According to optB88-vdW, BIrNSr (P4/nmm) (remark: doubtful: it includes the strain energy of another functional's geometry) has a formation energy from the elements of -1.06 eV per atom.